1. As2 Mg2 Na1 Rb1 (space group P4mm): TPSS formation energy -0.68 eV/atom
2. Ba2 Rh2 Zn1 (space group R-3m): HSE formation energy -0.40 eV/atom
3. F6 In1 Pt1 (space group C2/m): HSE (remark: doubtful: it includes the strain energy of another functional's geometry) formation energy -1.77 eV/atom
4. Ba1 Co1 Fe1 P2 (space group I-4m2): rMS-RPBEl formation energy -0.78 eV/atom
5. Al4 As1 N3 (space group P3m1): GGA-PBEsol formation energy -0.98 eV/atom
6. VPd2Ni2 (space group C2/m): PET-OMat-S (machine-learned potential) formation energy -0.16 eV/atom
7. In3SbTe2 (space group Immm): GGA-PBEsol formation energy -0.22 eV/atom
8. C3 N3 Nb1 Ti5 (space group P3m1): optB88-vdW (remark: doubtful: it includes the strain energy of another functional's geometry) formation energy -1.44 eV/atom
9. Ge1 Ta1 (space group P-6m2): vdW-DF formation energy 0.02 eV/atom
10. MgScAg2 (space group Fm-3m): LDA formation energy -0.34 eV/atom
11. Li5In4 (space group P-3m1): HSE (remark: doubtful: it includes the strain energy of another functional's geometry) formation energy -0.35 eV/atom
12. Ag1 Au1 Cu2 (space group P4/mmm): PET-OMAD-S (machine-learned potential) formation energy 0.00 eV/atom
13. C1 Hf1 N2 Nb3 (space group Imm2): r²SCAN formation energy -1.11 eV/atom
14. Cd5 S2 Se1 Te2 (space group R3m): r²SCAN formation energy -0.67 eV/atom
15. As3 Ge1 Mg2 P1 Sn1 (space group P1): r²SCAN formation energy -0.39 eV/atom
16. Pb1 Ta1 Ti2 (space group P4/mmm): PET-OMAD-S (machine-learned potential) formation energy -0.07 eV/atom
17. cubic titanium(IV) sulfide: HSE formation energy -1.45 eV/atom [observed: TiS2 (A (low-temperature solid), P-3m1): formation enthalpy -407.1 kJ/mol (298 K)]
18. Ca2AgSi (space group Fm-3m): MS-PBEl formation energy -0.30 eV/atom
19. HgIn4As4Se (space group R3m): GGA-PBEsol formation energy -0.20 eV/atom
20. Hf2 Rh9 V1 (space group P-3m1): GGA-PBEsol formation energy -0.61 eV/atom
21. Al5 Ti3 (space group P4/mmm): LDA (remark: doubtful: it includes the strain energy of another functional's geometry) formation energy -0.31 eV/atom
22. As1 Au1 S1 (space group Pnma): HSE (remark: doubtful: it includes the strain energy of another functional's geometry) formation energy 0.04 eV/atom
23. Cl4 Cu1 In3 (space group I-42m): PET-OMat-S (machine-learned potential) formation energy -0.79 eV/atom
24. C5 Cr1 Si2 W2 (space group P3m1): BLYP (remark: doubtful: it includes the strain energy of another functional's geometry) formation energy 0.18 eV/atom